Simulation summary

| crystal | space group | method | result |
|---|---|---|---|
| rhombohedral Ti₆ZrMoC₄ | R3m, #160 | HSE06 hybrid DFT | calculated band-gap energy 0.00 eV |
| tetragonal Ba₂Al₄Si₃Sn | P4̄m2, #115 | r2SCAN meta-GGA | density 4.165 g/cm3; mean distance to the closest neighbouring atom 2.810 Å; a 4.818 Å; c-axis length 10.06 Å; avg. NN distance at the Sn site (4 neighbors) 2.731 Å |